- Cs2SiP2 in Ibam, conduction electrons: HSE06+SOC maximum S²σ/τ at 300 K 22 ×10¹⁰ W/(m K² s), maximum S²σ/τ at 600 K 47 ×10¹⁰ W/(m K² s), maximum S²σ/τ at 900 K 64 ×10¹⁰ W/(m K² s)